Within rVV10, Ta₄ReS₁₀ (Cm, No. 8) is found to have a V/N of 20 Å³/atom.